Q: What does DFT-r2SCAN give for Al4BNP4 (space group R3m)?
A: The lowest optical phonon at the zone centre (negative if imaginary) is 79.59 cm⁻¹.

Q: What does DFT-HSE06 give for Cd4SSe2Te (space group R3m) (remark: doubtful: it includes the strain energy of another functional's geometry)?
A: The formation energy is -0.54 eV/atom.